Simulation summary

A Ga atom (neighbours O at 1.83, 1.86, 1.88 and 1.89 Å; nearest metal Ga at 3.10 Å; 2.83 Å from the defect) at interstitial H (charge 0; as H on metal; nearest metals Zn at 1.8 Å, Ga at 2.5 Å, Ga at 2.6 Å, Ga at 2.8 Å and Zn at 2.9 Å) in amorphous InGaZnO₄ was studied in LAK on r²SCAN geometries (remark: a learned potential made the glass; the structure isn't a minimum in HSE06; this form is never the stable one in HSE06), where its N_s↑ − N_s↓ in the atom's PAW sphere equals -0.001 electrons, its p component of the local spin magnetization in the PAW sphere equals -0.002 electrons and its n_d↑ − n_d↓ in the atom's PAW sphere equals 0.000 electrons.